DFT results

* intermetallic MoCu₅ (Cmmm): DFT (r2SCAN) enthalpy of formation 0.26 eV per atom
* gold indium tin antimonide Au₂InSn₂Sb (P4̄m2): hybrid DFT (HSE06) enthalpy of formation -0.07 eV per atom
* cobalt germanide CoGe₂ (I4/mcm): hybrid DFT (HSE06) enthalpy of formation 0.10 eV per atom
* barium magnesium germanide BaMgGe (P4/nmm): LAK enthalpy of formation -0.53 eV per atom
* Sr4PdPt3As4 (C2): DFT (PBEsol) enthalpy of formation -1.01 eV per atom
* intermetallic SrCaAg₂ (P4/mmm): MS-B86bl enthalpy of formation -0.26 eV per atom
* BiSeBr (R3m): r2SCAN+D3(BJ) enthalpy of formation -0.72 eV per atom
* BaSnN2 (I-42d): RPA@r2SCAN enthalpy of formation -0.41 eV per atom
* AsBi₂PSe₈ (P1): rVV10 enthalpy of formation -0.08 eV per atom
* intermetallic HfTaNbIr (F4̄3m): PET-OMAD-S (machine-learned potential) enthalpy of formation -0.42 eV per atom
* LiAlSi (F-43m): DFT (PBEsol) enthalpy of formation -0.21 eV per atom
* intermetallic ZrTaAg (P4/nmm): hybrid DFT (HSE06) (remark: doubtful: it includes the strain energy of another functional's geometry) enthalpy of formation -0.04 eV per atom
* CsKSSe (P3m1): RPA@r2SCAN enthalpy of formation -1.18 eV per atom
* Hf4InSnN2 (P-6m2): PET-OMat-S (machine-learned potential) enthalpy of formation -1.06 eV per atom
* Pb₂S₃Se₃Zr (P3m1): rVV10 enthalpy of formation -0.57 eV per atom
* cobalt zinc germanide Co₂Zn₂Ge (P3̄m1): optB88-vdW enthalpy of formation -0.08 eV per atom